DFT results

tetragonal Fe<sub>5</sub>SiB<sub>2</sub> (space group I4/mcm, tetragonal), interstitial phosphorus atom
functional: DFT-r2SCAN
remark: with one B atom pushed out of its site
excess volume of the cell with one added P atom over the pristine cell: 10.7 Å³